{"compound": "RbNiBr3", "space_group": "P63/mmc", "system": "neutral F interstitial, 30-atom cell", "method": "r²SCAN+rVV10", "remark": "not the ground state", "total magnetization of the cell [μ_B]": 11, "largest local magnetic moment (spin contribution) [μ_B]": 1.526}
{"compound": "V2W3CN4", "space_group": "P3m1", "system": "neutral N vacancy (site 4 of 4), 40-atom cell, from the pure elements", "method": "DFT-PBEsol", "formation energy E_f [eV]": 1.97}
{"compound": "CsTbS2", "space_group": "R-3m", "system": "(11-20) surface, 8.1 Å film", "method": "DFT-PBEsol", "specific surface energy [J/m2]": 0.57}
{"compound": "monoclinic GeO6Ti2", "space_group": "C2/c, monoclinic", "system": "point defect Ga(Ge), on 1 of 4 sublattice sites", "method": "HSEsol", "calculated largest eigenvalue gap in the neighborhood of the Fermi level [eV]": 3.789, "calculated occupied-unoccupied gap [eV]": 1.712, "total magnetization of the cell [μ_B]": 1, "largest local magnetic moment (spin contribution) [μ_B]": 0.442}
{"compound": "rhombohedral Pd3S8", "space_group": "R-3, rhombohedral", "system": "point defect H(i)⁰, 33 atoms per supercell", "method": "AM05", "density of states within about 0.4 eV of the Fermi energy [states/eV per atom]": 0.476}
{"compound": "monoclinic ordered GaP0.2As0.4Sb0.4", "space_group": "Cm, monoclinic", "method": "hybrid DFT (HSE06)", "average volume per atom [A^3/atom]": 24.6}
{"compound": "tetragonal CdS3Sn2", "space_group": "I4/mmm, tetragonal", "method": "PET-OMat-S (machine-learned potential)", "average volume per atom [A^3/atom]": 24.0}
{"compound": "Ga2AsSb", "space_group": "I-42d", "system": "(110) surface, 8.4 Å film", "method": "MACE-MPA-0 (machine-learned potential)", "specific surface energy [J/m2]": 0.48}
{"compound": "tetragonal Cr2PdTe4", "space_group": "I41/amd, tetragonal", "system": "point defect Te(Cr)⁰, 28-atom supercell, referenced to the pure elements", "method": "hybrid DFT (HSE06)", "remark": "doubtful: it includes the strain energy of another functional's geometry", "formation energy E_f [eV]": 1.74}
{"compound": "double perovskite Ba2DyO6Sb", "method": "DFT-PBEsol", "magnetic moment per atom [μB per atom]": 0.50}
{"compound": "tetragonal Ni2PtRh", "space_group": "I-4m2, tetragonal", "method": "DFT-PBEsol", "remark": "without LO-TO splitting", "maximum zone-center phonon frequency (no LO-TO splitting) [cm^-1]": 252}
{"compound": "hexagonal CoNi6Pt", "space_group": "P-6m2, hexagonal", "method": "PBEsol+DMFT", "largest lasting magnetic moment of any d shell in the paramagnetic regime [μ_B]": 1.521, "largest equal-time local magnetic moment of any d shell [μ_B]": 1.853}
{"compound": "rhombohedral CSi7Sn2", "space_group": "R3m, rhombohedral", "system": "point defect V(Sn)⁰ (next to 3 C and 1 Si), 40 atoms per supercell", "method": "hybrid DFT (HSE06)", "density of states within about 0.4 eV of the Fermi energy [states/eV per atom]": 0.138}
{"compound": "(11-20) hexagonal CoInNi2Sb surface", "space_group": "P-6m2, hexagonal", "system": "film thickness 4.1 Å", "method": "hybrid DFT (HSE06)", "calculated bandgap [eV]": 0.00}
{"compound": "tetragonal CuIn4Pd", "space_group": "I422, tetragonal", "system": "point defect V(Cu)⁰, 24-atom supercell, referenced to the pure elements", "method": "PET-OMAD-S (machine-learned potential)", "formation energy E_f [eV]": 0.40}
{"compound": "(001) tetragonal Co4Ge4ScSn2 surface", "space_group": "I-42m, tetragonal", "system": "film thickness 12.4 Å", "method": "DFT (LDA)", "WF [eV]": 4.90}
{"compound": "(100) tetragonal Co2CuTi2 surface", "space_group": "P4/mbm, tetragonal", "system": "film thickness 10.0 Å", "method": "hybrid DFT (HSE06)", "calculated bandgap [eV]": 0.00}
{"compound": "(001) tetragonal GeScZr surface", "space_group": "P4/nmm, tetragonal", "system": "film thickness 7.5 Å", "method": "HISS", "calculated bandgap [eV]": 0.00}
{"compound": "orthorhombic Au3BiInSb", "space_group": "Amm2, orthorhombic", "method": "hybrid DFT (HSE06)", "calculated bandgap [eV]": 0.00}
{"compound": "orthorhombic MnTa2W", "space_group": "Pmma, orthorhombic", "method": "HISS+SOC", "calculated bandgap [eV]": 0.00}
{"compound": "WTi2O6", "system": "(10-10) film, about 13 Å thick (on the ordered crystal's own axes), with Mo for the outermost Ti", "method": "MS0", "density of states within about 0.2 eV of the Fermi energy [states/eV per atom]": 0.386, "spin polarisation of the electronic states near the Fermi level [%]": 43.42, "largest local magnetic moment (spin contribution) [μ_B]": 0.595}
{"compound": "(111) cubic Br6Cs2Hf surface", "system": "film thickness 6.2 Å", "method": "hybrid DFT (HSE06)", "calculated E_g (direct) [eV]": 4.685}
{"compound": "monoclinic K2S4SbY", "space_group": "P2/m, monoclinic", "system": "point defect V(S)⁰ (next to 2 Sb and 1 Y), 32 atoms per supercell", "method": "DFT (r2SCAN)", "calculated largest eigenvalue gap in the neighborhood of the Fermi level [eV]": 1.292, "calculated occupied-unoccupied gap [eV]": 1.292}
{"compound": "orthorhombic BiCuPd14", "space_group": "Amm2, orthorhombic", "system": "point defect Cu(Pd)⁰ (site 1 of 7), 32-atom supercell, referenced to the pure elements", "method": "DFT (r2SCAN)", "formation energy E_f [eV]": -0.20}